When In2Al2PAs3 [P-4m2] is calculated with HSE06, the calculated widest gap near the Fermi level is 1.660 eV and the calculated gap between filled and empty levels is 1.660 eV.
When c-In2O3 is calculated with BEEF-vdW, the calculated widest gap near the Fermi level is 1.199 eV and the calculated gap between filled and empty levels is 1.199 eV. Experiment gives it a band gap of 2.9 eV (bixbyite, direct).